Simulation summary

We ran HSEsol on a (10-10)-oriented SiTi2 surface in P63/mmc (15.2 Å thin film) (remark: doubtful: it includes the strain energy of another functional's geometry) and found that its surface energy is 2.78 J/m².
When a (100)-oriented Ca2CuFeO3Se surface in P4/nmm (9.5 Å thin film) is calculated with DFT (r2SCAN), the surface energy is 0.87 J/m².
When a (10-10)-oriented CaF6Sb surface in R-3 (8.7 Å thin film) is calculated with DFT (PBEsol), the surface energy is 0.14 J/m².
When a (100)-oriented AgIn2PSe2 surface in I-4m2 (6.3 Å thin film) is calculated with MS1 (remark: doubtful: it includes the strain energy of another functional's geometry), the surface energy is 0.49 J/m².
When a (10-11)-oriented Au4In2Sb surface in R-3m (9.3 Å thin film) is calculated with PET-MAD-S 1.6 (machine-learned potential) (remark: doubtful: the cells may differ in a second way, such as a distortion that only some of them made, so their differences needn't come from the stated change), the surface energy is 0.50 J/m².
When a (110)-oriented Pb6S5Te surface in P2/m (11.0 Å thin film) is calculated with HSEsol+SOC (remark: doubtful: it includes the strain energy of another functional's geometry), the surface energy is 0.31 J/m².
We ran BEEF-vdW on a (010)-oriented Cd4Se2Te3Zn surface in Imm2 (4.4 Å thin film) (remark: doubtful: it includes the strain energy of another functional's geometry) and found that its surface energy is 0.23 J/m².
When a (101)-oriented BNb4Si surface in P4/mcc (7.6 Å thin film) is calculated with DFT (r2SCAN), the surface energy is 2.77 J/m².
When the (110) surface of VPd2Cu in P4/mmm (7.7 Å film) is calculated with DFT (LDA) (remark: doubtful: it includes the strain energy of another functional's geometry), the surface energy is 2.43 J/m².
We ran DFT (PBEsol) on a (110)-oriented CuPdScSn surface in F-43m (6.8 Å thin film) and found that its surface energy is 1.34 J/m².
We ran DFT (r2SCAN) on a (111)-oriented Ir3Rh surface in Pm-3m (4.4 Å thin film) and found that its surface energy is 2.45 J/m².
We ran PET-OMAD-S (machine-learned potential) on the (100) surface of Ga8Al3 in C2/m (4.3 Å film) and found that its surface energy is 0.63 J/m².
When the (110) surface of Ca4Au5In in P4/mmm (7.6 Å film) is calculated with PET-MAD-S 1.6 (machine-learned potential), the surface energy is 0.67 J/m².
When the (010) surface of RbK2Cl3 in Immm (9.5 Å film) is calculated with DFT (r2SCAN), the surface energy is 0.14 J/m².
We ran PBEsol+D3(BJ) on a (110)-oriented cubic Ca2Sn surface (10.6 Å thin film) (remark: doubtful: it includes the strain energy of another functional's geometry) and found that its surface energy is 0.92 J/m².
When the (110) surface of MgSc4Al5 in P4/mmm (8.9 Å film) is calculated with DFT (r2SCAN), the surface energy is 1.17 J/m².
When a (11-20)-oriented CHf2N2V surface in P3m1 (7.9 Å thin film) is calculated with DFT (r2SCAN), the surface energy is 2.95 J/m².
When the (11-20) surface of VMo2CrN4 in P3m1 (6.9 Å film) is calculated with GAM (remark: doubtful: it includes the strain energy of another functional's geometry), the surface energy is 2.14 J/m².
We ran DFT (PBEsol) on a (001)-oriented PtY3 surface in Pnma (6.4 Å thin film) and found that its surface energy is 1.23 J/m².
We ran rev-vdW-DF2 on a (100)-oriented CdCsInP2 surface in C2/m (6.8 Å thin film) (remark: doubtful: it includes the strain energy of another functional's geometry) and found that its surface energy is 0.33 J/m².
We ran DFT (PBEsol) on the (001) surface of V2WSi6 in C222 (6.4 Å film) and found that its surface energy is 2.38 J/m².
When a (010)-oriented CoRhSe4Ti surface in Cm (3.5 Å thin film) is calculated with DFT (r2SCAN), the surface energy is 0.46 J/m².
When a (100)-oriented B2Ni5Zr surface in Immm (6.7 Å thin film) is calculated with PET-OMat-S (machine-learned potential), the surface energy is 2.32 J/m².
When the (100) surface of Ti5InBi2 in I4/mcm (10.6 Å film) is calculated with hybrid DFT (HSE06) (remark: doubtful: it includes the strain energy of another functional's geometry), the surface energy is 1.41 J/m².
We ran DFT (r2SCAN) on the (100) surface of Ni3CuAl2 in Cmmm (5.2 Å film) and found that its surface energy is 2.27 J/m².
We ran r²SCAN+rVV10 on a (10-10)-oriented Ni4Sc3Y surface in R-3m (5.1 Å thin film) (remark: doubtful: it includes the strain energy of another functional's geometry) and found that its surface energy is 1.67 J/m².
When a (110)-oriented H6IrNaRa surface in F-43m (5.6 Å thin film) is calculated with DFT (r2SCAN), the surface energy is 0.36 J/m².
When the (11-20) surface of Co2Pd3Ni2 in R3m (5.2 Å film) is calculated with SevenNet-l3i5 (machine-learned potential), the surface energy is 1.56 J/m².
When a (100)-oriented gamma-O2Te surface (4.3 Å thin film) is calculated with DFT (r2SCAN), the surface energy is 0.18 J/m².
We ran PET-OMat-S (machine-learned potential) on a (11-20)-oriented CaRh4Sn2Y surface in P-6m2 (4.4 Å thin film) and found that its surface energy is 1.12 J/m².
We ran MACE-MPA-0 (machine-learned potential) on a (100)-oriented Ta4Ti4W3 surface in C2/m (14.4 Å thin film) and found that its surface energy is 1.97 J/m².
When the (11-20) surface of Mg2HgZnS4 in P3m1 (6.0 Å film) is calculated with hybrid DFT (HSE06), the surface energy is 0.45 J/m².